Calculated properties

Si_Ti in the a-HfO2/a-SiO2 stack between TiN(001) contacts with 1.7 excess O per nm² (in the electrode's outer plane at interface 1 (with the amorphous HfO2), at a site bonded to 5 N + 1 O, 8.6×10¹³ per cm²) was studied in r²SCAN (remark: one site in one model; only its sign was checked against measurements), where its change in n-type Schottky barrier height, ΔSBH_n (positive with rising EWF) equals -0.09 eV.
Within LAK, O_i in a supercell of m-HfO2(010) between Mo(110) electrode slabs (3.5 Å from the electrode's outer plane at interface 1, in the monoclinic HfO2, 9.4×10¹³ per cm²) (remark: one site in one model; the defect moves or rebonds away from this site; only its sign was checked against measurements) is found to have a change in n-type Schottky barrier height, ΔSBH_n (positive with rising EWF) of 0.04 eV.
interstitial boron in an amorphous HfO2 stack between TiN(001) electrodes (1.3 Å from the electrode's outer plane at interface 1, 8.6×10¹³ per cm²) was studied in r²SCAN (remark: one site in one model; another form of the defect shifts it differently; only its sign was checked against measurements), where its change in n-type Schottky barrier height, ΔSBH_n (positive with rising EWF) equals 0.01 eV.
substitutional Al at the Ta site in an amorphous Ta2O5 stack between TiN(001) electrodes with 5.2 extra O/nm² (2.8 Å from the electrode's outer plane at interface 1, at a site bonded to 1 N + 6 O, 8.6×10¹³ per cm²) was studied in r²SCAN (remark: one site in one model; includes a wider rearrangement of the stack; only its sign was checked against measurements), where its change in n-type Schottky barrier height, ΔSBH_n (positive with rising EWF) equals -0.01 eV.
the Ti_Al substitutional defect in an Ru(0001)/amorphous Al2O3/Ru(0001) metal-insulator-metal stack (2.3 Å from the electrode's outer plane at interface 1, at a site bonded to 3 O + 2 Ru, 10.5×10¹³ per cm²) was studied in r²SCAN (remark: one site in one model; another form of the defect shifts it differently; only its sign was checked against measurements), where its change in n-type Schottky barrier height, ΔSBH_n (positive with rising EWF) equals -0.15 eV.